DFT results

formula	case	theory	remark	result
α-cristobalite SiO2(101) with 4.9 single silanols per nm²	C atom (in C3H9OSi; bonded to 3 H and Si; one of 2 alike) of the adsorbed product of the step O-SiMe3* + H2O2 → O-SiMe2(OMe)* + H2O (earlier: SiMe3(NMe2) binds at O-H and loses NMe2 as HNMe2), coverage 0.61 per nm²	HSE06 ΔSCF on r²SCAN+rVV10 geometries	not checked against measurements; the product may have lower forms	core-level C 1s binding-energy shift (relative to C bonded to 3 H and Si in gaseous SiMe3(NMe2)) 0.19 eV
c-boron nitride	interstitial carbon (C_i), q = +1, 1 unpaired spin, defect density 1e20 cm⁻³, RTA at 300 K without phonon-carrier scattering	PBEsol (partly with r²SCAN force constants) + T-matrix and Boltzmann transport	the same calculation in r2SCAN missed its lab check on dopants that give free carriers; the defect's scattering is probably a little low; leaves out scattering by the defect's spin or reorientation; from a small supercell, whose images affect the defect strongly	phonon frequency (below which 50% of the heat is carried) 6.1 THz; phonon mean free path (below which 50% of the heat is carried) 410 nm
orthorhombic HfO2(100) film on an amorphous SiO2 substrate	Si atom (bonded to 5 O at 1.66 to 1.82 Å; bonded to the added O; 3.4 Å into the amorphous SiO2 from the interface) at interstitial O (charge -2; 4.1 Å into the amorphous SiO2 from the interface) in a stack	PBEsol ΔSCF on HSE06 geometries	atoms' shifts narrowly missed their lab check; one small model of the interface; atoms move off their sites; the frozen core made Si's shifts 12% too large in test molecules	final-state (screening) part of the Si 2p shift (relative to the mean line inside the amorphous SiO2 without the defect) -0.28 eV
the aqueous cleavage of the Si-O bond of Si(OSiH3)F2-OSiH3 (a cluster model of SiO2) by HF	no further explicit waters, etchant at 1 mol/L, associative path	ωB97M-V/SMD//B3LYP-D4	this method missed its lab check	gas-phase electronic part of the Gibbs energy barrier at 25 °C 70.5 kJ/mol; continuum solvation part of the Gibbs energy barrier at 25 °C -1.6 kJ/mol; zero-point part of the Gibbs energy barrier at 25 °C 2.2 kJ/mol; thermal enthalpy part of the Gibbs energy barrier at 25 °C -4.8 kJ/mol; entropic (-TΔS) part of the Gibbs energy barrier at 25 °C 41.5 kJ/mol